Computed values

crystal & symmetry & method & result \\
\hline
ZrTiAs2 & P-3m1 & r2SCAN & nearest neighbours (Ti–As) 2.56 Å; nearest neighbours (Zr–As) 2.66 Å \\
Ga$_{2}$MnZr & P4/mmm & r2SCAN & nearest neighbours (Mn–Ga) 2.86 Å; nearest neighbours (Zr–Ga) 2.86 Å \\
Br$_{6}$RbTiTl$_{2}$ & P$\bar{1}$ & r2SCAN+U+rVV10 & nearest neighbours (Ti–Br) 2.59 Å; nearest neighbours (Tl–Br) 3.29 Å; nearest neighbours (Rb–Br) 3.30 Å \\
MgO$_{12}$Ru$_{3}$Sr$_{4}$ & Im$\bar{3}$m & r2SCAN & nearest neighbours (Ru–O) 1.91 Å; nearest neighbours (Mg–O) 2.03 Å; nearest neighbours (Sr–O) 2.78 Å \\
Ca2Rh2B & C2/c & r2SCAN & nearest neighbours (Rh–B) 2.10 Å; nearest neighbours (Ca–Rh) 2.83 Å \\
Cl$_{2}$F$_{4}$HfK$_{2}$ & C2/m & r2SCAN & nearest neighbours (Hf–F) 1.99 Å; nearest neighbours (Hf–Cl) 2.50 Å; nearest neighbours (K–F) 2.70 Å \\
Br$_{6}$OsRb$_{2}$ & I4/mmm & r2SCAN+rVV10 & nearest neighbours (Os–Br) 2.46 Å; nearest neighbours (Rb–Br) 3.62 Å \\
KCuPO$_{4}$·H$_{2}$O & P2$_{1}$/c & r2SCAN+U & nearest neighbours (H–O) 0.98 Å; nearest neighbours (P–O) 1.51 Å; nearest neighbours (Cu–O) 1.92 Å; nearest neighbours (K–O) 2.68 Å \\
Mg3Ni2Sn & Fd-3m & r2SCAN & nearest neighbours (Ni–Sn) 2.57 Å; nearest neighbours (Mg–Ni) 2.74 Å \\
Hf2MoPt & P4/mmm & r2SCAN & nearest neighbours (Hf–Mo) 2.84 Å; nearest neighbours (Hf–Pt) 2.88 Å \\
CdO$_{8}$Pa$_{2}$Pu & I$\bar{4}$m2 & r2SCAN & nearest neighbours (Pa–O) 2.29 Å; nearest neighbours (Pu–O) 2.33 Å; nearest neighbours (Cd–O) 2.40 Å \\
Cs3TiCl7 & P4/mbm & r2SCAN+rVV10 & nearest neighbours (Ti–Cl) 2.34 Å; nearest neighbours (Cs–Cl) 3.43 Å \\